Simulation summary

At the HSE06 on r2SCAN+rVV10 geometries level, a free-standing (001) film of 2 cation layers cut from polar orthorhombic (Pca21) HfO2 (polar axis c, with 1 × (OH⁻ added on the positive face and H⁺ added on the negative face) per 26 Å² cell) (remark: this method missed its lab check; sensitive to the arrangement of H; the k-mesh can miss a band edge) shows an ionisation energy (from the bulk band edge, polarization's positive face) of 7.77 eV and an ionisation energy (from the bulk band edge, polarization's negative face) of 7.47 eV. At the one-shot HSE06 on r2SCAN+rVV10 orbitals and geometries level, a free-standing ZrO₂ slab (parent phase: monoclinic P21/c, orientation: (111), cation layers: 5) (surface substitution 3 O → 2 N, coverage 1 per 49 Å² on each side) (remark: not checked against measurements; the k-mesh can miss a band edge) shows an ionisation energy (mean of both faces) of 6.89 eV, an electron affinity (mean of both faces) of 1.92 eV and a calculated band gap (counting any surface states) of 4.97 eV. At the r2SCAN+rVV10 level, a free-standing (001) film of 6 cation layers cut from tetragonal (P42/nmc) Hf0.5Zr0.5O2 (indexed on a 3.6 × 3.6 × 5.2 Å cell, Hf and Zr in alternate planes, with 1 HCl taken up on each face per 26 Å² cell) (remark: not checked against measurements; the film left that phase as it relaxed, and what it became depends on the search; sensitive to the arrangement of H; the k-mesh can miss a band edge) shows an ionisation energy (mean of both faces) of 7.88 eV, an electron affinity (mean of both faces) of 3.95 eV and a calculated band gap (counting any surface states) of 3.93 eV.